{"compound": "amorphous In-Ga oxide (In:Ga = 3:1)", "system": "O atom (neighbours Ga at 1.81 Å (which has 3 O), In at 2.11 Å (5 O), In at 2.15 Å (6 O); 2.98 Å from the defect) at an O vacancy (charge +1; the missing O was bonded to 2 In and 2 Ga; nearest metals Ga at 1.8 Å, Ga at 2.2 Å, In at 2.5 Å, In at 2.6 Å and In at 3.6 Å)", "method": "LAK on r2SCAN geometries", "remark": "a learned potential made the glass; it may ionize in a larger cell; this form is never the stable one in HSE06", "integrated s spin density within the atom's PAW sphere [electrons]": 0.007, "p-projected spin density integrated over the atomic PAW sphere [electrons]": 0.048}
{"compound": "amorphous InGaZnO4 generated with a cooling rate of 3 K/ps", "system": "H atom (neighbours Zn at 1.70 Å (which has 4 O), In at 1.82 Å (4 O); nearest O at 2.44 and 2.82 Å) at an O vacancy holding one H (charge 0; as H on metal; the missing O was bonded to 2 In, 1 Ga and 1 Zn; nearest metals In at 1.6 Å, Ga at 2.3 Å, Zn at 2.3 Å, In at 2.4 Å and Ga at 3.4 Å)", "method": "r2SCAN meta-GGA", "remark": "a learned potential made the glass; it may ionize in a larger cell; this form is never the stable one in HSE06", "integrated s spin density within the atom's PAW sphere [electrons]": 0.026}
{"compound": "amorphous indium zinc oxide with an atomic In:Zn ratio of 1:2", "system": "O atom (neighbours Zn at 1.99 Å (which has 4 O), Zn at 2.02 Å (4 O), Zn at 2.07 Å (4 O), In at 2.25 Å (5 O); 3.0 Å from the defect) at an O vacancy (charge +1; the missing O was bonded to 2 In and 1 Zn; nearest metals Zn at 1.7 Å, In at 1.8 Å, In at 2.3 Å, In at 3.3 Å and Zn at 3.6 Å)", "method": "LAK on r2SCAN geometries", "remark": "a learned potential made the glass; this form is never the stable one in HSE06", "integrated s spin density within the atom's PAW sphere [electrons]": 0.005, "p-projected spin density integrated over the atomic PAW sphere [electrons]": 0.078}
{"compound": "amorphous In-Ga-Zn oxide (In:Ga:Zn = 1:3:6)", "system": "O atom (neighbours Zn at 2.03 Å (which has 4 O), Zn at 2.03 Å (4 O), In at 2.15 Å (5 O), In at 2.15 Å (4 O); 3.0 Å from the defect) at an O vacancy (charge +1; the missing O was bonded to 3 In and 1 Zn; nearest metals In at 2.3 Å, Zn at 2.5 Å, In at 2.5 Å, In at 2.6 Å and In at 3.0 Å)", "method": "LAK on r2SCAN geometries", "remark": "a learned potential made the glass; it may ionize in a larger cell; this form is never the stable one in HSE06", "integrated s spin density within the atom's PAW sphere [electrons]": 0.015, "p-projected spin density integrated over the atomic PAW sphere [electrons]": 0.064}